With evGW0@r²SCAN, we obtain for Al4PAsSb2 in Cm (-3% uniaxial strain along [001]) a calculated band gap of 1.49 eV.